Simulation summary

Calculations on orthorhombic yttrium nickel silicide YNi4Si in Cmmm (r²SCAN meta-GGA geometry, axes labelled b, a, c from longest to shortest) with LAK + Boltzmann transport with a constant relaxation time (remark: the same calculation in r2SCAN missed its lab check on Hall coefficients for a constant mean free path) yield an ordinary low-field Hall coefficient RH for B ∥ a at 295 K (negative for electrons) of 0.306 ×10⁻¹⁰ m³/C, an initial slope dρ_H/dB of the ordinary Hall resistivity for B ∥ b at 295 K (negative if electron-like) of 0.146 ×10⁻¹⁰ m³/C, a low-field ordinary RH (295 K, H ∥ c) of -0.654 ×10⁻¹⁰ m³/C and a direction-averaged ordinary low-field Hall coefficient RH at 295 K (negative for electrons) of -0.067 ×10⁻¹⁰ m³/C.
Calculations on CH2CH2I* → CH2ICH* + H* on W(110) with harmonic transition-state theory on rev-vdW-DF2 (remark: this method missed its lab check on barriers; the path may rise further; only an estimate, as no saddle converged) yield a log10 of the forward rate constant in s⁻¹ at 200 °C of 11.8, a log10 of the forward rate constant in s⁻¹ at 300 °C of 12.1, a log10 of the forward rate constant in s⁻¹ at 400 °C of 12.4 and a log10 of the reverse rate coefficient in s⁻¹ per surface site at 300 °C, for unit coverages of the reacting species of 8.8.
Calculations on the gas-phase reaction RuCp2 + Si(NH2)4 → Ru(NHSi(NH2)3)Cp + CpH (second reactant: a molecular model of an amino group; surface modeled: silicon nitride) with PBE0-D3(BJ)//ωB97X-D3(BJ) (remark: not checked against measurements; the saddle lies below the separated products; another of the model's groups binds in the highest saddle, which may lie too low) yield an enthalpy barrier at 298 K with respect to the free reactants on the singlet potential energy surface of 177.4 kJ/mol.
Calculations on gaseous SnH3(OEt) with PBE0-D3(BJ) yield a closest Sn-H separation between the central atom and its ligands of 1.700 angstrom, a r_max(Sn–H), central atom to ligand of 1.711 angstrom, a Sn-O internuclear separation (center-ligand) of 1.969 angstrom, an IAO net atomic charge on the central tin atom of 0.95 e and an atoms-in-molecules (AIM) charge of the central Sn atom of 1.67 e.
With scalar-relativistic MP2, we obtain for an isolated pair of neutral K and V atoms (lowest electronic state found, head-on collision, by centre-of-mass energy) (remark: not checked against measurements) a closest-approach distance at 10 eV of 1.521 angstrom, a closest-approach distance at 30 eV of 1.237 angstrom, a closest-approach distance at 100 eV of 0.937 angstrom, a closest-approach distance at 300 eV of 0.709 angstrom, a closest-approach distance at 1000 eV of 0.481 angstrom and a closest-approach distance at 3000 eV of 0.3196 angstrom.
With ωB97X-D3(BJ), we obtain for gaseous BiCl (name: bismuth monochloride) a Hirshfeld charge on Bi of 0.24 e, a Hirshfeld charge on Cl of -0.24 e, a Hirshfeld spin population ρ_spin(Bi) of 1.86 and a Hirshfeld spin population ρ_spin(Cl) of 0.14.
Calculations on hexagonal Sc-Ag-Sn compound ScAgSn in P-62m (crystal structure from r2SCAN) with PBEsol + Boltzmann transport with a constant mean free path (remark: the same calculation in r2SCAN missed its lab check; so anisotropic that a polycrystal's value can lie far from the mean) yield a nH(295 K) from the magnitude of the mean Hall coefficient of 0.639 ×10²² cm⁻³ and a Hall mobility per nm of mean free path at 295 K of 1.59 cm²/Vs.
Calculations on interstitial Zn at the core of the 90° Shockley partial dislocation with Ga core atoms in cubic gallium arsenide GaAs in F-43m (Burgers vector 1/6⟨112⟩, line along ⟨110⟩, glide plane (111), core structure: glide set, with the double-period reconstruction, one defect per 16.0 Å of line) with HSE06 on r2SCAN geometries (remark: the same calculation in r2SCAN missed its lab check in Si; includes the potential of a charged line, which depends on the cell) yield a segregation energy to the dislocation with EF at VBM + 0.45 eV, sign chosen so that positive means attraction of 1.46 eV and a segregation energy to the dislocation with EF at VBM + 1.19 eV, sign chosen so that positive means attraction of 1.38 eV.
With r2SCAN, we obtain for a substitutional Pt atom in Si (spin magnetic moments of 0 and 1 μB in charge states 0 and -1, respectively) (remark: the spin is unsure) a mass-weighted displacement ΔQ between charge states 0 and -1 of 3.32 amu^½ Å and a largest atom displacement on changing charge state, 0/-1 of 0.18 angstrom.
Calculations on the reaction MoO2(acac)2 → C10H13MoO6* + H* (by C-H scission; MoO2(acac)2 = bis(acetylacetonato)dioxomolybdenum) at a full inhibitor layer of bis(dimethylamino)dimethylsilane (bound by SiMe2(NMe2)2 → SiC6H17N2* + ½ H2; 2.0 per nm²), less one molecule per cell, on bare Mo(110) slab (1.54 nm² supercell) with r2SCAN+rVV10 yield a Bader net atomic charge of the reacting Mo at the saddle point of 0.23 e, a Bader net atomic charge of the reacting C at the saddle point of -0.22 e and a Bader net atomic charge of the reacting H at the saddle point of -0.19 e.
With r2SCAN+rVV10, we obtain for the reaction N-H* + HfCl4 → N-HfCl3* + HCl at a full inhibitor layer of 1,2,4-triazole (bound by triazole + NH2* → C2H2N3* + NH3; 3.4 per nm²) on amorphous Si3N4 with 4.3×10¹⁴ cm⁻² NH2 and 4.3×10¹⁴ cm⁻² NH (1.16 nm² supercell) (remark: not checked against measurements; its edge-sharing tetrahedra may be unusually reactive; one patch of a glass that a learned potential made; the slab has a lower form) an energy of the transition state with respect to the separated reactants of 0.42 eV, a barrier height measured from the adsorbed state of 2.05 eV, a change in transition-state energy on inhibition, inhibited minus uninhibited, most favourable site on each surface of 1.71 eV, a reaction energy before product desorption, relative to the separated reactants of -0.10 eV and an overall energy change of reaction from isolated reactants to isolated products of 0.26 eV.
Calculations on a Ga atom (neighbours O at 1.83, 1.86 and 1.93 Å; H at 1.58 Å; nearest metal Zn at 2.98 Å; 1.58 Å from the defect) at interstitial H (charge -1; as H on metal; nearest metals Ga at 1.6 Å, In at 2.2 Å, Zn at 3.2 Å, Zn at 3.3 Å and Zn at 3.3 Å) in amorphous In-Ga-Zn oxide (In:Ga:Zn = 3:1:2) with LAK ΔSCF on r2SCAN geometries (remark: not checked against measurements; a learned potential made the glass; usually not the lowest form at this charge; without the cell's charged background, about 0.2 eV higher per unit of positive charge) yield a Ga 2p XPS binding energy shift vs. the mean over Ga atoms in the defect-free film of -0.32 eV.
Calculations on zinc-blende-type AlN alloyed with Dy at a cation fraction of 8.33% (zero external stress, random alloy modelled by one Al44Dy4N48 SQS) with r2SCAN (remark: not checked against measurements) yield an a lattice parameter of 4.444 angstrom.
With transition-state theory on ωB97M-V//r2SCAN+rVV10, we obtain for the reaction O-H* + RuCp2 → O-Ru(C5H5)* + CpH (RuCp2 = bis(cyclopentadienyl)ruthenium) at a full inhibitor layer of (dimethylamino)trimethylsilane (bound by SiMe3(NMe2) + H* → SiC3H9* + C2H7N; 0.7 per nm²) on methylated amorphous SiO2 (a model of SiOCH), with 2.8 Si-CH3 and 1.4 OH per nm² (1.45 nm² cell, gas at 10 Pa) (remark: not checked against measurements; one patch of a glass that a learned potential made; the slab may have a lower form; with estimated vibrations) a log10(net TOF / s⁻¹) at 150 °C, without competing reactions of -26.1, a log10(net TOF / s⁻¹) at 250 °C, without competing reactions of -21.1 and a log10(net TOF / s⁻¹) at 350 °C, without competing reactions of -17.8.
With B2GP-PLYP-D3(BJ)//ωB97X-D3(BJ), we obtain for the gas-phase dissociative electron attachment e⁻ + GeMe2I2 → GeMe2I + I⁻ (remark: not checked against measurements) a thermochemical threshold at 0 K of 0.04 eV.
Calculations on amorphous Ga-Zn oxide (Ga:Zn = 1:1) with HISS (remark: a learned potential made the glass; larger cells give narrower gaps) yield a computed Eg (incl. band tails) of 3.86 eV.
Calculations on the surface reaction CH3C(C)C_ads → CH3CC_ads + C_ads over Ru(0001) with harmonic transition-state theory on rev-vdW-DF2 (remark: this method missed its lab check on barriers) yield a log10 of the forward rate constant in s⁻¹ at 200 °C of 5.0, a log10 of the forward rate constant in s⁻¹ at 300 °C of 6.5, a log10 of the forward rate constant in s⁻¹ at 400 °C of 7.6 and a log10 of the reverse rate coefficient in s⁻¹ per surface site at 300 °C, for unit coverages of the reacting species of 3.4.
Calculations on an In atom (bonded to 5 O and 1 H; to 5 O without the defect; 2.09 Å from the defect) at an O vacancy holding one H (charge +1; as H on metal; the missing O was bonded to 4 In; nearest metals In at 2.1 Å, In at 2.2 Å, In at 2.3 Å, In at 3.0 Å and Ga at 3.3 Å) in amorphous In-Ga oxide (In:Ga = 3:1) with LAK on r2SCAN geometries (remark: such values missed their lab check, which had only other elements; a learned potential made the glass) yield a nuclear quadrupole interaction constant C_Q(¹¹⁵In) of 98 MHz.
With transition-state theory on RPBE//r2SCAN+rVV10, we obtain for the reaction BCl3(g) + H* → BCl2* + HCl(g) (exchange with a surface group; the two bonds swap partners) at a surface Ge atom on H/Ge(110) (1.36 nm² surface cell) (remark: not checked against measurements) a lg(r/s⁻¹) per free surface site, gas → TS, 1 Torr, 300 °C of -16.4, a lg(r/s⁻¹) per free surface site, gas → TS, 1 Torr, 400 °C of -13.6 and a lg(r/s⁻¹) per free surface site, gas → TS, 1 Torr, 500 °C of -11.5.
With r2SCAN, we obtain for a pair made of Sn on the Ga site and C on the O site in beta-Ga2O3 (charge -1, at a 4-fold site of O and a 6-fold site of Ga, C1 symmetry, local vibrational mode: the only one, mainly a stretch of Ga-C) (remark: its lab check passed, but had no case like this) a ¹²C→¹³C isotope shift of the harmonic frequency for the defect's C atom of -31.8 cm-1.
Calculations on the product complex of the gas-phase reaction Hf(MeCp)2(CH3)2 + HOSiH2OSiH2OH → Hf(OSiH2OSiH2OH)(MeCp)(CH3)2 + MeCpH (singlet; second reactant: a molecular model of a pair of neighbouring silanols; surface modeled: silica; MeCpH: 1-methylcyclopentadiene) with r2SCAN-D4//ωB97X-D3(BJ) (remark: not checked against measurements) yield an enthalpy change from the free reactants at 298 K of -60.0 kJ/mol.
With r2SCAN, we obtain for an O atom (bonded to 2 In and 1 Ga; 2.94 Å from the defect) at an O vacancy (charge +2; the missing O was bonded to 2 In and 1 Ga; nearest metals In at 2.2 Å, In at 2.4 Å, Ga at 2.8 Å, Ga at 3.1 Å and Ga at 3.4 Å) in amorphous In-Ga-O with In:Ga = 1:1 (remark: such values missed their lab check; a learned potential made the glass; includes a lasting rearrangement of the glass) an oxygen-17 quadrupolar coupling C_Q of 6.01 MHz and an EFG tensor asymmetry of 0.36.
With binary-encounter-Bethe (BEB) theory on Hartree-Fock orbitals with an ωB97M-V threshold, we obtain for gaseous SnEt2 (name: diethyltin) (remark: not checked against measurements) a total ionization cross section at an incident electron energy of 50 eV of 15.6 Å², a total ionization cross section at an incident electron energy of 70 eV of 16.0 Å², a total ionization cross section at an incident electron energy of 100 eV of 15.1 Å², a total ionization cross section at an incident electron energy of 200 eV of 11.5 Å², a total ionization cross section at an incident electron energy of 500 eV of 6.55 Å² and a total ionization cross section at an incident electron energy of 1000 eV of 3.92 Å².
Calculations on Te_Cu at the unstable stacking fault along the 1/2[1-10] slip path on (110) in cubic Cu in Fm-3m with RPBE on r2SCAN geometries (remark: not checked against measurements) yield a ΔE_seg (site adjacent to the fault plane, nearest position, negative = segregation favored) of -0.359 eV.